r2SCAN gives Pd$_2$CuAl$_3$ (space group P-3m1, No. 164) a σ$_{abs}$/V for a small spherical nanoparticle in water at λ = 400–700 nm of 21 μm²/μm³ and a σ$_{abs}$/V for a small spherical nanoparticle in water at λ = 700–1350 nm of 5.4 μm²/μm³.

r2SCAN gives Sc$_6$SiP$_2$S$_3$ (space group C2/m, No. 12) a σ$_{abs}$/V for a small spherical nanoparticle in water at λ = 400–700 nm of 17 μm²/μm³ and a σ$_{abs}$/V for a small spherical nanoparticle in water at λ = 700–1350 nm of 12 μm²/μm³.

r2SCAN predicts that Rh$_5$SnP (space group P4/mmm, No. 123) has a σ$_{abs}$/V for a small spherical nanoparticle in water at λ = 400–700 nm of 13 μm²/μm³ and a σ$_{abs}$/V for a small spherical nanoparticle in water at λ = 700–1350 nm of 5.0 μm²/μm³.

r2SCAN predicts that Mg2Ag5Al (space group Pbam) has a σ$_{abs}$/V for a small spherical nanoparticle in water at λ = 400–700 nm of 16 μm²/μm³ and a σ$_{abs}$/V for a small spherical nanoparticle in water at λ = 700–1350 nm of 3.2 μm²/μm³.

r2SCAN predicts that Sr$_2$Pt$_3$AuSb$_4$ (space group P-4m2, No. 115) has a σ$_{abs}$/V for a small spherical nanoparticle in water at λ = 400–700 nm of 22 μm²/μm³ and a σ$_{abs}$/V for a small spherical nanoparticle in water at λ = 700–1350 nm of 7.0 μm²/μm³.

r2SCAN gives ScHfC (space group Pmmn, No. 59) a σ$_{abs}$/V for a small spherical nanoparticle in water at λ = 400–700 nm of 22 μm²/μm³ and a σ$_{abs}$/V for a small spherical nanoparticle in water at λ = 700–1350 nm of 7.0 μm²/μm³.

r2SCAN predicts that ZrNiIrZn (space group I-4m2) has a σ$_{abs}$/V for a small spherical nanoparticle in water at λ = 400–700 nm of 13 μm²/μm³ and a σ$_{abs}$/V for a small spherical nanoparticle in water at λ = 700–1350 nm of 4.6 μm²/μm³.

r2SCAN gives LiSc$_3$Ru$_2$ (space group P4/mmm, No. 123) a σ$_{abs}$/V for a small spherical nanoparticle in water at λ = 400–700 nm of 18 μm²/μm³ and a σ$_{abs}$/V for a small spherical nanoparticle in water at λ = 700–1350 nm of 7.6 μm²/μm³.

r²SCAN+rVV10 predicts that TiH$_2$Te$_2$ (space group C2/m, No. 12) has a σ$_{abs}$/V for a small spherical nanoparticle in water at λ = 400–700 nm of 12 μm²/μm³ and a σ$_{abs}$/V for a small spherical nanoparticle in water at λ = 700–1350 nm of 11 μm²/μm³.

r2SCAN gives CaLaSn (space group I4/mmm) a σ$_{abs}$/V for a small spherical nanoparticle in water at λ = 400–700 nm of 18 μm²/μm³ and a σ$_{abs}$/V for a small spherical nanoparticle in water at λ = 700–1350 nm of 4.5 μm²/μm³.

r²SCAN+rVV10 gives Sr$_2$CuAs$_2$ (space group C2/m, No. 12) a σ$_{abs}$/V for a small spherical nanoparticle in water at λ = 400–700 nm of 11 μm²/μm³ and a σ$_{abs}$/V for a small spherical nanoparticle in water at λ = 700–1350 nm of 1.6 μm²/μm³.

r2SCAN gives PdCuAu$_2$ (space group Fm-3m, No. 225) a σ$_{abs}$/V for a small spherical nanoparticle in water at λ = 400–700 nm of 24 μm²/μm³ and a σ$_{abs}$/V for a small spherical nanoparticle in water at λ = 700–1350 nm of 5.0 μm²/μm³.

r2SCAN gives BaIn$_6$Sn$_2$ (space group P4/mmm, No. 123) a σ$_{abs}$/V for a small spherical nanoparticle in water at λ = 400–700 nm of 9.6 μm²/μm³ and a σ$_{abs}$/V for a small spherical nanoparticle in water at λ = 700–1350 nm of 2.4 μm²/μm³.

r2SCAN predicts that FePd3Cu2 (space group P4/mmm) has a σ$_{abs}$/V for a small spherical nanoparticle in water at λ = 400–700 nm of 16 μm²/μm³ and a σ$_{abs}$/V for a small spherical nanoparticle in water at λ = 700–1350 nm of 3.4 μm²/μm³.

r2SCAN gives Ca$_2$Pt$_3$AuZn$_4$ (space group P-4m2, No. 115) a σ$_{abs}$/V for a small spherical nanoparticle in water at λ = 400–700 nm of 22 μm²/μm³ and a σ$_{abs}$/V for a small spherical nanoparticle in water at λ = 700–1350 nm of 4.7 μm²/μm³.

r2SCAN predicts that Ca$_2$Cu$_3$Ga$_5$ (space group P-4m2, No. 115) has a σ$_{abs}$/V for a small spherical nanoparticle in water at λ = 400–700 nm of 13 μm²/μm³ and a σ$_{abs}$/V for a small spherical nanoparticle in water at λ = 700–1350 nm of 4.1 μm²/μm³.